francium magnesium fluoride Fr$_{2}$MgF$_{4}$ in I4/mmm, (100) facet, 6.3 Å thin film by HISS (remark: doubtful: it includes the strain energy of another functional's geometry) => surface energy 0.3 J/m2
Ti$_{3}$W$_{5}$ intermetallic in C2/m, neutral W vacancy (next to 2 Ti and 6 W), 24-site supercell by LDA => density of states within about 0.4 eV of the Fermi level 1.063 states/eV per atom